DFT results

| Crystal | Symmetry | Case | Method | Volume [Å³ per atom] |
|---|---|---|---|---|
| monoclinic titanium orthosilicate | P2, #3 | -3% uniaxial strain along [001] | rigid-ion Morse (force field) | 15.2 |
| Ba2BiNbO6 | Amm2 | - | PBE | 17.6 |